[vdW-DF2] In8CuBiNi2 [P422]: ΔH_f = 0.1 eV atom⁻¹
[r²SCAN+D3(BJ)-ATM] CBr3F3Ge [C2/m]: average electron effective mass = 1.76 m0
[GFN1-xTB (tight binding)] Ga3InBAs5 [R3m], P = 6 GPa: volume = 21 Å3/atom
[TM] TaTiPtSe6 [Cm], at 0.5 GPa: electronic density of states near the Fermi level (within about 0.2 eV) = 0.523 states/eV per atom
[LDA] GaCo4 [I4/m], (001) plane strained biaxially by -3.6%: magnetic moment = 0.9 μB per atom
[PBEsol+SOC] Mo2ZrSiC4 [P3m1]: electronic density of states near the Fermi level (within about 0.2 eV) = 0.347 states/eV per atom
[rev-vdW-DF2] HfGeO4 [Cmmm]: average electron effective mass = 0.33 m0
[r2SCAN] Co4Ba4SiGe3 [I4mm]: volume = 27 Å3/atom
[r²SCAN+rVV10] Pd2Ni2Pt4Li [Imm2] (remark: doubtful: it includes the strain energy of another functional's geometry): ΔH_f = -0.1 eV atom⁻¹
[SCAN+rVV10] Ag5ScAs [P4/mmm], (001) plane strained biaxially by -1%: electronic density of states near the Fermi level (within about 0.2 eV) = 0.513 states/eV per atom
[OFR2] CuIn2Bi [R3m], at 1.5 GPa: electronic density of states near the Fermi level (within about 0.2 eV) = 0.438 states/eV per atom, mean Fermi velocity ⟨v_F⟩ = 8.973 10⁵ m/s
[HSE06] AuVF6 [R-3], +3% uniaxial strain along [0001], other dimensions held: calculated band-gap energy = 2.0 eV
[MS-B86bl] Cu4MgCaSr2Sb4 [C2/m]: electronic density of states near the Fermi level (within about 0.4 eV) = 0.115 states/eV per atom
[HSE06] Au4Ag4Ge [I4/mmm]: electronic density of states near the Fermi level (within about 0.2 eV) = 0.244 states/eV per atom
[PBEsol] 4H-SiC [P6_3mc]: arithmetic mean of the Voigt and Reuss shear moduli = 186.0 GPa, Young's modulus E in the Hill approximation = 436.1 GPa, elastic constant C11 = 496.9 GPa, elastic constant C12 = 113.5 GPa, elastic constant C13 = 57.29 GPa [experiment: Young's modulus 440 GPa (mixed 4H and 6H, ceramic, 1 wt% C added, 0.22 wt% O in powder, mainly 6H), C11 507 GPa (4H, 298 K, Brillouin scattering), C12 95 GPa (hexagonal (4H, 6H), single crystal, one value given for both 4H and 6H), C13 56 GPa (hexagonal (4H, 6H), single crystal, one value given for both 4H and 6H); SiC (phase not stated): shear modulus 170 GPa (ceramic, sintered plate, average of nine points, ultrasonic pulse-echo)]
[HSE06] InZnAgPd [F-43m]: electronic density of states near the Fermi level (within about 0.2 eV) = 0.241 states/eV per atom, mean Fermi velocity ⟨v_F⟩ = 14.54 10⁵ m/s, arithmetic mean of the Voigt and Reuss shear moduli = 23.63 GPa, Young's modulus E in the Hill approximation = 66.10 GPa, elastic constant C11 = 118.9 GPa, elastic constant C12 = 103.9 GPa